With rSCAN, we obtain for W4GaGeC2 [P-6m2] (on the lattice of V4GaGeC2) a density of states within about 0.2 eV of the Fermi level of 0.449 states/eV per atom.

Calculations on ordered Ga$_{0.75}$Al$_{0.25}$P$_{0.5}$Sb$_{0.5}$ [P3m1] with r2SCAN yield a density of states within about 0.2 eV of the Fermi level of 0.026 states/eV per atom.

With vdW-DF3-opt1, we obtain for Au$_{3}$SF$_{2}$ [Immm] (uniaxial [100] strain of +2.4%, laterally clamped) a density of states within about 0.2 eV of the Fermi level of 0.254 states/eV per atom, an energy relative to the unstrained cell of 3.209 meV/atom and a uniaxial stress, positive in tension of 2.633 GPa.

With LDA, we obtain for Ni2CuIn3 [Cmmm] a density of states within about 0.2 eV of the Fermi level of 0.455 states/eV per atom.

Calculations on W$_{2}$NiAl$_{3}$ [R$\bar{3}$m] (at the lattice parameters of Ta$_{2}$NiAl$_{3}$) with r2SCAN+rVV10 yield a density of states within about 0.2 eV of the Fermi level of 0.421 states/eV per atom.

Calculations on AgCuS [P63/mmc] with SCAN yield a density of states within about 0.2 eV of the Fermi level of 0.039 states/eV per atom.

Calculations on CoNi$_{2}$RhAl$_{4}$ [Pmmm] with HSE06 yield a density of states within about 0.2 eV of the Fermi level of 0.250 states/eV per atom, a shear modulus (Hill average) of 93.24 GPa, a Young's modulus (Hill average) of 239.9 GPa, a Poisson's ratio (Hill average) of 0.286, a longitudinal speed of sound in a polycrystal of 6.822 km/s and a transverse speed of sound in a polycrystal of 3.732 km/s.

With optB88-vdW, we obtain for La$_{4}$N$_{3}$ [Pm$\bar{3}$m] a density of states within about 0.2 eV of the Fermi level of 0.363 states/eV per atom.

Calculations on Ca$_{2}$PdSn$_{3}$ [Cm] with AM05 yield a density of states within about 0.2 eV of the Fermi level of 0.447 states/eV per atom.

Calculations on ZrNbAl [P6$_{3}$/mmc] with HSE06 yield a density of states within about 0.2 eV of the Fermi level of 0.320 states/eV per atom, a shear modulus (Hill average) of 75.25 GPa, a Young's modulus (Hill average) of 191.2 GPa, an elastic constant C11 of 249.0 GPa, an elastic constant C12 of 111.5 GPa and an elastic constant C13 of 55.12 GPa.

With PBEsol, we obtain for ordered NbAs$_{0.25}$P$_{0.75}$ [C2] (under biaxial strain of -0.75% in the (001) plane) a density of states within about 0.2 eV of the Fermi level of 0.111 states/eV per atom, an energy relative to the unstrained cell of 2.545 meV/atom and a mean in-plane stress, positive in tension of -3.500 GPa.

With r2SCAN, we obtain for BaLaZr$_{2}$O$_{5}$ [P4/mmm] a density of states within about 0.2 eV of the Fermi level of 0.203 states/eV per atom.